With rev-vdW-DF2//r2SCAN+rVV10, we obtain for the etch step (*Ge)(*GeH)2Ge• + NF3(g) → (*Ge)(*GeH)2GeF + NF2(g) (the dangling bond taking F from NF3) on Ge(110) with a monolayer of H (one on each outermost Ge atom) (1.36 nm² cell) (remark: r2SCAN+rVV10 missed its lab check on barriers; semilocal DFT tends to lower or remove radicals' barriers) an activation barrier (from the adsorbed state) of 0.05 eV, a transition-state energy (relative to the separated reactants) of -0.08 eV, a reverse barrier (from the adsorbed products) of 2.12 eV and an overall barrier (largest rise from any state to a later one, desorption included) of 0.12 eV.
Calculations on the etch step (*O)SiF3 + NF3(g) → *ONF2 + SiF4(g) (NF3 breaking the last Si-O back bond; once the site has reacted with 1 HF) on amorphous SiO2 with 4.1 F per nm² (at the Si that starts bonded to F at 1.56, F at 1.57, F at 1.57 and O at 1.61 Å, whose 1.61 Å bond breaks, 1.45 nm² cell) with HSE06-D3(BJ)//r2SCAN+rVV10 (remark: r2SCAN+rVV10 missed its lab check on barriers; a lower path may exist; one patch of a glass that a learned potential made; one site of one small amorphous model; the surface is metastable, as it has a lower form) yield an activation barrier (from the adsorbed state) of 2.47 eV, a transition-state energy (relative to the separated reactants) of 2.35 eV, a reverse barrier (from the adsorbed products) of 2.74 eV and an overall barrier (largest rise from any state to a later one, desorption included) of 2.47 eV.